Calculated properties

Q: What does ωB97M-V//ωB97X-D3(BJ) give for the vapor-phase conversion of SiH3I and AlH3 into SiH4 and AlH2I by exchange of ligands (remark: not checked against measurements)?
A: The reaction enthalpy at 298 K is -75.1 kJ/mol, the Gibbs energy of reaction at 100 °C and 1 bar is -74.8 kJ/mol, the Gibbs energy of reaction at 200 °C and 1 bar is -74.7 kJ/mol, the Gibbs energy of reaction at 300 °C and 1 bar is -74.6 kJ/mol and the Gibbs energy of reaction at 400 °C and 1 bar is -74.4 kJ/mol.